First-principles data

crystal; space group; system; theory; remark; average Tl-site bond length (4 nearest neighbors) [Å]
Cu1 O1 Tl1; No. 63; with the lattice vectors of CsCuO; DFT-PBEsol; doubtful; 2.971